Computed values

[DFT-LDA] Pt2S2SeTe (Cm, No. 8), -3% uniaxial strain along [100], other dimensions held: mean NN distance = 2.443 Å, minimum first-shell distance around Te = 2.612 Å, maximum distance from Te to its first-shell neighbors = 2.632 Å
[DFT (PBEsol)] PbSrTiSnO6 (P4/mmm), on the lattice of PbSrHfSnO6: mean NN distance = 2.186 Å, mean distance d_avg of the 6 nearest atoms from the Ti site = 2.018 Å
[DFT (PBE)] Li9Ge4 (P63/mmc, No. 194), +1.12% shear strain between [1-100] and [11-20]: mean NN distance = 2.605 Å, minimum first-shell distance around Ge = 2.417 Å, maximum distance from Ge to its first-shell neighbors = 3.195 Å
[DFT (PBE)] CdGeSeTe (R3m, No. 160), on the lattice of CdSnSeTe: mean NN distance = 2.821 Å, mean distance d_avg of the 6 nearest atoms from the Ge site = 3.057 Å
[DFT (PBE)] VNb2TaO8 (P2/m), +2% uniaxial strain along [100], other dimensions held: mean NN distance = 1.985 Å, minimum first-shell distance around V = 2.032 Å, maximum distance from V to its first-shell neighbors = 2.036 Å
[DFT-LDA] hexagonal germania (remark: doubtful): mean NN distance = 1.741 Å
[PBE+D3(BJ)] trigonal tellurium, +1.5% shear strain between [1-100] and [11-20]: mean NN distance = 2.915 Å, minimum first-shell distance around Te = 2.914 Å, maximum distance from Te to its first-shell neighbors = 2.919 Å
[r2SCAN+D3(BJ)] Mo3WS8 (Imm2), +2% biaxial strain in the (010) plane, other dimensions held: mean NN distance = 2.415 Å, minimum first-shell distance around S = 2.410 Å, maximum distance from S to its first-shell neighbors = 2.426 Å
[DFT (PBEsol)] TlBPAs (R3m, No. 160), -3% biaxial strain in the (11-20) plane, other dimensions held: mean NN distance = 2.106 Å, minimum first-shell distance around As = 2.178 Å, maximum distance from As to its first-shell neighbors = 2.224 Å
[rev-vdW-DF2] GeSb2Se4, sheet, -1.6% biaxial strain in its plane: mean NN distance = 2.770 Å, distance between the outermost atomic planes = 10.71 Å, minimum first-shell distance around Se = 2.620 Å, maximum distance from Se to its first-shell neighbors = 2.987 Å
[DFT (PBEsol)] Cd2ZnS2Se (I-4m2, No. 119), +1% biaxial strain in the (001) plane, other dimensions held: mean NN distance = 2.473 Å, minimum first-shell distance around Zn = 2.379 Å, maximum distance from Zn to its first-shell neighbors = 2.379 Å
[DFT (PBE)] Nb2AsP (Imm2, No. 44), +2% uniaxial strain along [001], other dimensions held: mean NN distance = 2.589 Å, minimum first-shell distance around As = 2.593 Å, maximum distance from As to its first-shell neighbors = 2.670 Å